Formula, Case, Theory, Remark, Result
CO at the Se site of a free-standing CdI2-type (1T) PtSe2 monolayer, -, HSE06, "such sites, shapes and spins missed their lab check", N_↑ − N_↓ (q = +2) 0.0 μB; N_↑ − N_↓ (q = +1) 1 μB; N_↑ − N_↓ (q = 0) 0.0 μB; N_↑ − N_↓ (q = -1) 1 μB
N on Si's site with added H near the interface of SiO2 on Si(001) (model 2), 0.8 Å into the amorphous SiO2 from interface 1, HSE06, one site in one model; its depth differs with its charge, "spin-only total magnetic moment of the supercell, charge state 0 0.00 μB"
an O vacancy with 2 N in place of 2 O beside it near the interface of Al2SiO5 on GaN(0001), "0.8 Å into the amorphous Al2SiO5 from interface 1, the Ga face, (0001), of GaN against Al2SiO5", HSE06, one site in one model; involves a charge at which two N have bonded as N2 or its anion; the defect moves or rebonds away from this site, "spin-only total magnetic moment of the supercell, charge state +2 0.00 μB"
N on Si's site near the interface of pseudomorphic Si0.75Ge0.25 on Si(001), "2.4 Å into the Si0.75Ge0.25 from interface 1, at a site bonded to 4 Si", HSE06, one site in one model, "spin-only total magnetic moment of the supercell, charge state +1 0.00 μB; shortest bond length of the N atom, to Si, charge state +1 2.004 Å; atomic charge of N in the intrinsic atomic orbital basis, charge state +1 -0.79 e"
substitutional Ga on the As site near the interface of Al2O3 on cation-terminated In0.5Ga0.5As(001), "at 5.0 Å into In0.5Ga0.5As off interface 1, the cation-terminated In0.5Ga0.5As (001) upper face bordering Al2O3, with bonds to 2 Ga and 2 In", HSE06, one site in one model, "spin-only total magnetic moment of the supercell, charge state -1 1 μB; shortest interatomic distance from the Ga atom to a bonded neighbor, Ga, charge state -1 2.416 Å; atomic charge of Ga in the intrinsic atomic orbital basis, charge state -1 -0.32 e; Hirshfeld spin moment of the Ga atom carrying the most spin, charge state -1 0.24 μB"
interstitial H near the Si3N4/Si(111) interface, "amorphous Si3N4 layer, 1.3 Å away from interface 2, bonded to 1 nitrogen atom(s) when the charge is +1 and 1 when it is -1", HSE06, one site in one model, "spin-only total magnetic moment of the supercell, charge state +1 0.00 μB; shortest bond length of the H atom, to N, charge state +1 1.022 Å; atomic charge of H in the intrinsic atomic orbital basis, charge state +1 0.34 e"
O vacancy with added OH near the interface of SiO2 on Si0.75Ge0.25(001) strained to Si, "in the Si0.75Ge0.25, 0.3 Å away from interface 1", HSE06, one site in one model, "spin-only total magnetic moment of the supercell, charge state -1 0.00 μB"
"near-interface V_Ga, fully strained (pseudomorphic) Al0.5Ga0.5N on GaN(0001)", "1.0 Å inside Al0.5Ga0.5N, measured from interface 2 with the N-polar (000-1) face of GaN, bonded to 4 N", HSE06, one site in one model, "spin-only total magnetic moment of the supercell, charge state -1 2 μB; minimum N–N distance across the vacancy (q = -1) 3.44 Å; Hirshfeld spin moment of the N atom carrying the most spin, charge state -1 0.73 μB"
interstitial C close to the interfaces between SiO2 and both polar basal faces of 4H-SiC (model 3), "1.9 Å deep on the 4H-SiC side of interface 1, Si-face 4H-SiC(0001)/SiO2, 1 C + 2 Si bonds at q = +2, 4 Si bonds at q = -2", HSE06, one site in one model; its depth differs with its charge, "spin-only total magnetic moment of the supercell, charge state +2 0.00 μB; shortest interatomic distance from the C atom to a bonded neighbor, C, charge state +2 1.253 Å; atomic charge of C in the intrinsic atomic orbital basis, charge state +2 -0.27 e"
H interstitial near SiO2 on both polar faces of Al0.25Ga0.75N, "1.5 Å into the a-SiO2 layer from interface 1 with the (0001) metal face of Al0.25Ga0.75N, bonds to 1 N when charged +1, to 1 Al when charged -1", HSE06, "one site in one model; the H stays a proton, with its electrons on the stack's own atoms", "spin-only total magnetic moment of the supercell, charge state 0 1 μB; shortest bond length of the H atom, to O, charge state 0 1.027 Å; atomic charge of H in the intrinsic atomic orbital basis, charge state 0 0.33 e; Hirshfeld spin moment of the Al atom carrying the most spin, charge state 0 0.41 μB"
In dangling bond (backed by two P and one O) with Si in place of the In near the interface of Al2O3 on In-terminated InP(001), "0.4 Å into the InP from interface 1, its upper cation-terminated (001) face against Al2O3", HSE06, one site in one model, "spin-only total magnetic moment of the supercell, charge state 0 0.00 μB; shortest bond length of the Si atom, to O, charge state 0 1.711 Å; atomic charge of Si in the intrinsic atomic orbital basis, charge state 0 0.55 e"
N-on-O substitutional defect near the amorphous Al2O3/amorphous InGaZnO4 heterointerface, "z = 6.6 Å into a-InGaZnO4 (z = 0 at interface 2), bonding neighbors: 2 Ga, 1 In, 1 Zn", HSE06, one site in one model, "spin-only total magnetic moment of the supercell, charge state +3 2 μB; shortest bond length of the N atom, to O, charge state +3 1.218 Å; atomic charge of N in the intrinsic atomic orbital basis, charge state +3 -0.29 e; Hirshfeld spin moment of the N atom carrying the most spin, charge state +3 0.85 μB"